crystal & symmetry & system & functional & remark & result \\
\hline
(001)-oriented polar orthorhombic Hf$_{0.5}$Zr$_{0.5}$O$_{2}$ (space group Pca2_1) between short-circuited (110)-oriented tungsten electrodes & - & 8 cation planes thick, ordered alloy, bcc W strained to fit the film, abrupt single-domain model, polarization counted from cubic fluorite, with 1/2 O added and 1/2 H added for each outermost cation at its top interface, polarized toward the top interface & LDA on r²SCAN+rVV10 geometries & not checked against measurements & out-of-plane electric field in the film (negative if it opposes the polarization) 1.0 MV/cm \\
Si$_{2}$H$_{6}$* → SiH$_{3}$SiH$_{2}$* + H* on Mo$_{3}$Si(110), Si-terminated, 3.7 N(CH$_{3}$)$_{2}$ nm⁻² precoverage & - & 1.35 nm² surface supercell & r²SCAN+rVV10//rev-vdW-DF2 & the same calculation in rev-vdW-DF2 missed its lab check on clean surfaces' barriers; the layer rearranges into a higher form than its reference, and a lower one may exist; an adsorbate has partly split; an adsorbed state may be short-lived; the saddle has no imaginary mode on a rigid slab; the search may have missed a lower arrangement of the layer & activation barrier from the adsorbed reactant 0.14 eV \\
Si(111) surface, reconstructed (2×2) with adatoms and rest atoms and initially bare, after adsorbing 2.0 HCl per square nanometre & - & surface unit cell of 1.53 nm² & HSE06//r²SCAN+rVV10 & a rebuilt layer, which a real surface needn't reach; r2SCAN+rVV10 missed its lab check on level shifts & highest occupied level of the slab's upper half (relative to vacuum) -5.66 eV; lowest unoccupied level of the slab's upper half (relative to vacuum) -4.04 eV \\
2H-phase MoS$_{2}$ (P63/mmc) with 1.56% P-for-S substitution (dopant concentration 5.8×10²⁰ cm⁻³) & - & bulk layered host at its undoped r2SCAN+rVV10 lattice constants, regularly spaced neutral dopants, without spin-orbit effects & TASK on r²SCAN+rVV10 geometries & the same calculation in HSE06 missed its lab check & optical effective mass along c (undoped host with as many holes in rigid bands) 1.05 m_e; optical effective mass perpendicular to c (undoped host with as many holes in rigid bands) 0.727 m_e \\
hydroxylated monoclinic HfO$_{2}$($\bar{1}$11) with terminal and bridging OH densities of 2.3 and 2.3 nm⁻² respectively & - & band of the Mo-O stretch of O bonded to Hf and Mo (one mode per cell) at the reacting site after the step O-MoF5* + H2O → O-MoF4(OH)* + HF (earlier: MoF6 binds at O-H and loses F as HF), 1.3 nm² supercell & rev-vdW-DF2 & other bonds also changed, which the equation doesn't show; the product may have lower forms & mean length of the stretching bonds 1.729 Å \\
β-Si$_{3}$N$_{4}$(0001) surface with 6.0 NH$_{2}$/nm² and 6.0 NH/nm² & - & reaction Hf-N-H* + TiCl4 → Hf-N-TiCl3* + HCl (next cycle's ligand exchange; following N-H* + HfCl4 → N-HfCl3* + HCl and then N-HfCl3* + NH3 → N-HfCl2(NH2)* + HCl and then N-HfCl2(NH2)* + NH3 → N-HfCl(NH2)2* + HCl and then N-HfCl(NH2)2* + NH3 → N-Hf(NH2)3* + HCl; the grafted Hf is bonded to one N and two NH2 of the surface), surface cell area 1.50 nm² & rev-vdW-DF2//r²SCAN+rVV10 & r2SCAN+rVV10 missed its lab check on barriers; a higher saddle may lie on the way; a lower path may exist; the saddle covers only a later part of the step; the saddle covers only part of the step; the saddle may be that of another motion & reverse barrier (from the adsorbed products) 0.81 eV \\
silanol-terminated SiO$_{2}$ (α-cristobalite, (101) face) with 4.9 single ≡Si–OH sites per nm² & - & O atom (in C4H12NO3Si; bonded to O and Si) of the adsorbed product of the step O-SiH2(NHtBu)* + O3 → O-SiH(NHtBu)(OOOH)* (earlier: SiH2(NHtBu)2 binds at O-H and loses NHtBu as tBuNH2), coverage = 0.61/nm2 & r²SCAN ΔSCF on r²SCAN+rVV10 geometries & not checked against measurements; the product may have lower forms & initial-state part of the O 1s shift (relative to O bonded to O in gaseous O3) -1.33 eV \\
gas-phase ligand-exchange reaction Sb(N(CH$_{3}$)$_{2}$)3 + AlH$_{3}$ → SbH(N(CH$_{3}$)$_{2}$)2 + AlH$_{2}$(N(CH$_{3}$)$_{2}$) & - & - & PBE0-D3(BJ)//ωB97X-D3(BJ) & not checked against measurements; the saddle lies below the separated products & activation enthalpy at 298 K (from separated reactants, singlet path) -95.8 kJ/mol \\
cubic metallic silver & Fm$\bar{3}$m, no. 225 & Al_Ag at the (111) CTB & PBEsol on rescaled r²SCAN geometries (VASP) & not checked against measurements & segregation energy (on the site nearest the fault plane, negative if bound) -0.027 eV \\
V_N near the interface of coherently strained Al$_{0.5}$Ga$_{0.5}$N on GaN(0001) & - & 0.9 Å into GaN from interface 2, N-polarity (000$\bar{1}$) face of GaN touching Al$_{0.5}$Ga$_{0.5}$N, 1 bonds to Al and 3 to Ga & hybrid DFT (HSE06) & one site in one model; this method missed its lab check & isotropic Ga-69 hyperfine coupling of the atom with the most spin (charge state 0) 1447.8 MHz \\
amorphous Ga-Zn oxide (Ga:Zn = 1:2) & - & 15 O atoms (those within 4 Å of the defect) at an O vacancy holding one H (charge -1; as H on metal; the missing O was bonded to 3 Ga; nearest metals Ga at 1.5 Å, Ga at 1.9 Å, Ga at 2.0 Å, Zn at 2.5 Å and Zn at 3.4 Å) & DFT (r2SCAN) & not checked against measurements; a learned potential made the glass; it may ionize in a larger cell; metals trap two of the electrons, and in HSE06 such forms are almost never as stable as charge +1; without the cell's charged background, about 0.2 eV higher per unit of positive charge & mean initial-state O 1s binding-energy shift (relative to the same atoms without the defect) -0.20 eV \\
ferroelectric LiNbO3 & R3c & interstitial Cl & DD-RSH-CAM & a lower state may be missing; the guest may have taken a host atom's site; a further charge may be stable; this method missed its lab check & highest stable charge 5 e \\
N-terminated ε-TaN(10$\bar{1}$1) with one Ta atom 3.7 Å below the surface replaced by S & - & - & r²SCAN+rVV10 on rescaled rev-vdW-DF2 geometries & the same calculation in rev-vdW-DF2 missed its lab check on pure metals; metastable, as a structure with a displaced host atom lies over 1 eV lower & substitution energy (S taken from gaseous H2S minus H2, Ta returned to solid Ta) 7.58 eV \\
unsupported (111) nanosheet comprising 6 cationic layers of orthorhombic Pca21-Hf$_{0.5}$Zr$_{0.5}$O$_{2}$ & - & polar axis c, Hf and Zr in alternate planes, with 1 × (OH⁻ added on the positive face and H⁺ added on the negative face), doped with 2 Gd for Hf and 1 O vacancy per 45 Å² cell, dopants in the outermost cation layer at the polarization's negative face & r²SCAN+rVV10 & not checked against measurements; includes a lasting rearrangement of the host & mean effective coordination number of Gd 6.0; mean bond length of Gd 2.298 Å; mean Bader charge of Gd 2.12 e; shortest distance from Gd to Gd 3.58 Å; shortest distance from Gd to O vacancy 2.06 Å; mean change in the bond vectors far from the dopants 0.00 Å \\
hydroxylated monoclinic ZrO2(001), with 7.5 bridging OH per nm², after adsorbing 7.5 HF per nm² & - & removal of one surface atom as ZrF4(g), 1.07 nm² cell & rev-vdW-DF2//r²SCAN+rVV10 & not checked against measurements; a rebuilt layer, which a real surface needn't reach; an upper bound & removal energy (at the easiest site found, with any ligands taken from the surface) 4.71 eV \\
InP & F-43m & ordered alloy with Y on 1 of 8 In sites, neutral In7YP8 cell of symmetry F-43m, in tension along [111], other stresses relaxed & RPBE & - & true tensile stress (at 13.9% tensile strain) 8.04 GPa; true tensile stress (at 15% tensile strain) 7.97 GPa; true tensile stress (at 15.6% tensile strain) 7.83 GPa; true tensile stress (at 16.2% tensile strain) 7.59 GPa; true tensile stress (at 17.5% tensile strain) 6.67 GPa \\
uncovered (110) face of molybdenum & - & C atom (bonded to 2 C and Co, and to Mo of the surface) of intact adsorbed dicobalt hexacarbonyl tert-butylacetylene, coverage = 0.65/nm2 & RPBE ΔSCF on r²SCAN+rVV10 geometries & not checked against measurements; partly dissociated, with a bond stretched by over 18% & core-level C 1s binding-energy shift (relative to C bonded to 2 C and 2 Co in gaseous CCTBA, after adding the adsorbate-free surface's work function) -2.33 eV \\
amorphous Ga-Zn oxide (Ga:Zn = 1:5) & - & Zn atom (bonded to 3 O; 3.62 Å from the defect) at an O vacancy (charge +2; the missing O was bonded to 4 Zn; nearest metals Zn at 1.6 Å, Zn at 1.9 Å, Zn at 2.2 Å, Zn at 2.5 Å and Zn at 3.1 Å) & LAK on r²SCAN geometries & such values missed their lab check; a learned potential made the glass; includes a lasting rearrangement of the glass & quadrupole coupling C_Q of ⁶⁷Zn 55.2 MHz \\
tetragonal AlInP$_{2}$ & P$\bar{4}$m2, no. 115 & Ti incorporated on the Al sublattice & G0W0 from r²SCAN + r²SCAN relaxation energies & less sure for a partly filled d or f shell; not converged with the cell's size; not checked against measurements & transition level above valence band (+1/0) 1.17 eV \\
Si_Ru substitutional defect in amorphous Ru$_{72}$B$_{28}$ & - & mean of the per-site values & RPBE on r²SCAN geometries & not checked against measurements; a learned potential made the glass & substitution energy (against bulk Si and bulk Ru) -0.84 eV \\
InGaZnO$_{4}$ (amorphous) & - & Ga atom (bonded to 4 O; 3.54 Å from the defect) at interstitial H (charge +1; as a hydroxyl; nearest metals Ga at 2.3 Å, In at 2.5 Å, Zn at 2.5 Å, In at 2.8 Å and In at 3.4 Å) & DFT (r2SCAN) & such values missed their lab check; a learned potential made the glass; includes a lasting rearrangement of the glass & quadrupole coupling C_Q of ⁷¹Ga -13.5 MHz; field-gradient asymmetry η 0.65 \\
V_O defect in the interface region of HfSiO$_{4}$ on Si(001) & - & at 0.7 Å from interface 2 into a-HfSiO$_{4}$ (bottom Si(001) face / a-HfSiO$_{4}$), site bonded to 2 Hf plus 1 Si & TASK & one site in one model; not converged with the cell's size; a lower structure may be missing; the same calculation in HSE06 missed its lab check & effective correlation energy U (charge +1) -0.28 eV \\
hydroxylated α-Al$_{2}$O$_{3}$(0001) surface with 15.3 bridging OH groups per nm² & - & N atom (in C10H24N3W; bonded to C and W; accepting an H bond from O; one of 2 alike) of the adsorbed product of the step O-H* + W(NtBu)2(NMe2)2 → O-W(NtBu)2(NMe2)* + HNMe2, coverage = 0.73/nm2 & r²SCAN ΔSCF on r²SCAN+rVV10 geometries & not checked against measurements; the product may have lower forms & core-level N 1s binding-energy shift (relative to N bonded to C and W in gaseous W(NtBu)2(NMe2)2) -1.60 eV; initial-state part of the N 1s shift (relative to N bonded to C and W in gaseous W(NtBu)2(NMe2)2) -0.88 eV; final-state (screening) part of the N 1s shift (relative to N bonded to C and W in gaseous W(NtBu)2(NMe2)2) -0.72 eV \\
Al_4 adsorbed on pristine CoSi$_{2}$(111) with an outermost Si-Co-Si trilayer & - & most stable flat-lying geometry & r²SCAN+rVV10 & the flat form isn't level & shortest Al-Al distance within the cluster 2.57 Å; shortest distance to a surface Si atom 2.45 Å; net Bader charge on the cluster 4.02 e; net Hirshfeld spin moment on the cluster 0.0 μB; adhesion energy against the free cluster frozen in this shape (positive if bound) 11.80 eV \\
single Mn atom inserted into an amorphous SiN:H network with 20 at.% H & - & E$_{F}$ − E$_{VBM}$ = E$_{g}$/2 & r²SCAN+rVV10 on r²SCAN geometries & not checked against measurements; the glass is a bond-switching model; no lower charge was tried; the guest binds to a flaw of the glass in some cells & most stable charge state 0.00 e \\
the aqueous cleavage of the Al-N bond of Al(OH)F(H2O)-NHAl(OH)2(H2O) (a cluster model of AlN) by HF with H3O⁺ & - & 3 further explicit waters, etchant at 1 mol/L, its parts already together, a path on which the metal first binds the new group & B3LYP-D4/C-PCM & this method missed its lab check; the metal has fewer neighbors than in many solids, so may react far more easily than its film; the metal may hold too few waters; ωB97M-V's barriers on metals are below measured ones; forms with a further bridge, which can be much lower, were left out & Gibbs energy rise at 25 °C (between the two points that set ωB97M-V's barrier) 69.6 kJ/mol \\
MoOI$_{2}$(ads) on the mixed Mo–Si termination of tetragonal MoSi$_{2}$(110) & - & - & r²SCAN+rVV10//rev-vdW-DF2 & the same calculation in rev-vdW-DF2 missed its lab check on binding energies & harmonic free energy of adsorption at 10 Pa (200 °C) -3.71 eV; harmonic free energy of adsorption at 10 Pa (300 °C) -3.38 eV; harmonic free energy of adsorption at 10 Pa (400 °C) -3.07 eV \\
clean Ge(100)-p(2×2) buckled-dimer surface after addition of 1.6 F atoms per nm² & - & recoil ejection of GeF from the surface, T = 0 K, supercell area 1.28 nm², outward normal recoil of the whole GeF species, with its Ge atom 1.68 Å deeper than the topmost atom and 3 Ge–Ge bonds to the surface & r²SCAN+rVV10 on r²SCAN geometries & the same calculation in r2SCAN missed its lab check on differences between elements' cohesive energies & frozen-atom removal energy (to take neutral GeF far away with every atom frozen) 4.74 eV \\
formation of SiH$_{2}$N(CH$_{3}$)$_{2}$* and H* from SiH$_{3}$N(CH$_{3}$)$_{2}$* on the Ni/Si-terminated NiSi(111) slab with N(CH$_{3}$)$_{2}$ preadsorbed at a surface density of 3.5 nm⁻² & - & 1.16 nm² surface supercell & RPBE//rev-vdW-DF2 & the barrier may be far too high, as the path may not begin at the reactant's lowest pose; getting through the layer probably has a higher barrier & energy of the transition state relative to the gas-phase reactant 1.87 eV \\
monoclinic gallium sesquioxide & - & Rh incorporated on the Ga sublattice, charge +1, spin 1/2, on the Ga site with 6 O at a mean 2.00 Å, about Cs symmetry, nucleus: Ga with 6 O at 1.92 to 2.13 Å, 3.12 Å from the atom with the most spin, mean of 2 alike & hybrid DFT (HSE06) & the isotropic part lacks core polarization & principal ⁶⁹Ga hyperfine value (smallest in size) 10.8 MHz; principal ⁶⁹Ga hyperfine value (middle in size) 11.1 MHz; principal ⁶⁹Ga hyperfine value (largest in size) 14.2 MHz \\
the aqueous oxidation of the Si-Si bond of SiF3-SiH(SiH3)2 (a cluster model of silicon) by HO2⁻ & - & 3 further explicit waters, etchant at 1 mol/L, multistep oxidation & PBE0-D3(BJ)/SMD//B3LYP-D4 & this method missed its lab check; no saddle was found, so a constrained structure stands in for it & Gibbs energy of the first transition state relative to the separated reactants (Si-O forms, 25 °C) 25.5 kJ/mol \\
amorphous In-Ga-Zn-O (In:Ga:Zn = 1:3:6) & - & O atom (bonded to 1 In, 1 Ga and 2 Zn; 3.37 Å from the defect) at interstitial H (charge +1; as a hydroxyl; nearest metals Ga at 2.4 Å, Zn at 2.6 Å, Zn at 2.6 Å, Ga at 2.8 Å and Zn at 3.1 Å) & HSE06 on r²SCAN geometries & such values missed their lab check; a learned potential made the glass & quadrupole coupling C_Q of ¹⁷O 1.91 MHz \\